According to PBEsol, the (110) surface of tetragonal NbZr2Hf2N5 (I4mm) (4.5 Å thick) has a density of states N(E) averaged over approximately EF ± 0.2 eV of 0.489 states/eV per atom.
At the HSE06 level, a neutral carbon interstitial in hexagonal GaNi2Y (P6_3/mmc) (32-site supercell, all Δμ = 0 relative to the elemental phases) (remark: doubtful: it includes the strain energy of another functional's geometry) shows a ΔEf of 1.21 eV.